Calculated properties

| Crystal | Space group | System | Method | Remark | Result | observed |
|---|---|---|---|---|---|---|
| Hf2Ti2SnS10 | - | As dopant on a S site (next to 1 Sn and 2 Ti) in a sheet, 1 in every 30 substituted | WC | doubtful | work function Φ 6.1 eV | - |
| PdCuGa | I4mm, no. 107 | - | BEEF-vdW | - | average DOS within approximately ±0.2 eV of the Fermi level 0.341 states/eV per atom; average Fermi velocity 9.210 10⁵ m/s | - |
| FeGa2Al6 | P-62m, no. 189 | - | SevenNet-l3i5 (machine-learned potential) | without LO-TO splitting | highest optical phonon frequency at Γ 347 cm^-1 | - |
| Zr3Hf2TiGe2P | Amm2, no. 38 | - | mBEEF | - | cell volume per atom 18 Å3/atom | - |
| ordered Hf0.5Zr0.5SeTe | P-3m1, no. 164 | Sb dopant on a Se site (next to 3 Hf), 1 in every 16 substituted | rVV10 | - | average DOS within approximately ±0.4 eV of the Fermi level 0.255 states/eV per atom | - |
| bismuth selenide | Cm, no. 8 | - | HSE06+D3(BJ) | - | calculated Eg 0.7 eV | Bi2Se3 (tetradymite, R-3m): band gap = 0.27 eV (298 K) |
| ordered Hf0.25Zr1.75S | Cmc2_1, no. 36 | well-separated dopants | TPSS | - | average DOS within approximately ±0.4 eV of the Fermi level 0.528 states/eV per atom | - |
| BaIn2Te4 | P4/nbm, no. 125 | neutral In-site vacancy (site 1 of 2), 28-atom cell, μi = μi(pure element) | MACE-MPA-0+D3(BJ) (machine-learned potential) | - | defect formation energy 2.5 eV | - |